First-principles data

Co4TiW in P-6m2 was studied in EAM (force field), where its elastic tensor component C44 equals 52.04 GPa.